1. (110)-oriented Pt2IrNb3 surface (space group #123), 6.0 Å thin film: HSE calculated energy gap 0.00 eV
2. 1T-titanium disulphide (space group #164), substitutional cobalt on the titanium site (Co_Ti), 1 of 9 replaced: r²SCAN calculated widest gap in the density of states around EF 0.241 eV, calculated ε(lowest unoccupied) − ε(highest occupied) 0.000 eV; vs experimental value: undoped TiS2 (1T, P-3m1): band gap 0.17 eV
3. WSnS3Te (space group Imm2), (110) surface, 10.5 Å film: vdW-DF2 (remark: doubtful: it includes the strain energy of another functional's geometry) γ_surf 0.23 J/m2
4. Hf5S5Se3Te2 (space group Cm), sheet, 2 layers: r²SCAN VBM depth below vacuum 5.22 eV
5. AuAgC2N2S2 (space group #9): AM05 (remark: doubtful: it includes the strain energy of another functional's geometry) enthalpy of mixing ΔH_mix from the C2/c end members AgCNS and AuCNS 0.602 meV/atom
6. (100)-oriented FeMnBaAs2 surface (space group #119), 7.9 Å thin film: r²SCAN electron work function 3.75 eV
7. Al3Ga3P5As (space group #3), substitutional germanium on the aluminum site (Ge_Al) (next to 1 As and 3 P), 1 of 6 replaced: LDA calculated widest gap in the density of states around EF 0.973 eV, calculated ε(lowest unoccupied) − ε(highest occupied) 0.000 eV
8. (100)-oriented La3Si2C2 surface (space group #139), 3.8 Å thin film: HSE average DOS within approximately ±0.2 eV of the Fermi level 0.714 states/eV per atom
9. germanium monophosphide (space group #166), 2D sheet, N = 4 layers: HSE06+D3(BJ) electron affinity (EA) 4.57 eV
10. 1T-titanium(IV) telluride (space group #164): HSE06+D3(BJ) average DOS within approximately ±0.4 eV of the Fermi level 0.294 states/eV per atom
11. Cu3Co3S8 (space group #166): rVV10 average DOS within approximately ±0.4 eV of the Fermi level 0.601 states/eV per atom
12. La4PtNi3 (space group Pmm2): PET-OMat-S (machine-learned potential) formation energy per atom -0.53 eV atom⁻¹
13. (110)-oriented Pt4RhV5 surface (space group #123), 3.8 Å thin film: HSE electron work function 4.70 eV
14. ZrMg3 (space group #194), neutral magnesium vacancy (V_Mg), supercell size: 24 atoms, chemical potential limit: Zr-rich: SevenNet-l3i5 (machine-learned potential) defect formation enthalpy ΔHf 1.60 eV
15. (010)-oriented Sc6SiSe3S2 surface (space group #12), 16.8 Å thin film: HSEsol electron work function 2.79 eV
16. Sn2VHfO8 (space group #71): HISS Voigt–Reuss–Hill shear modulus 115.5 GPa, modulus of elasticity (Hill average) 299.5 GPa, maximum zone-centre vibrational frequency of the computational cell 855.9 cm⁻¹, largest single-site spin moment (m_max) 0.879 μ_B, enthalpy of mixing ΔH_mix from the Cmmm end members VSnO4 and HfSnO4 27.02 meV/atom, Voigt-Reuss-Hill Poisson ratio ν_VRH 0.297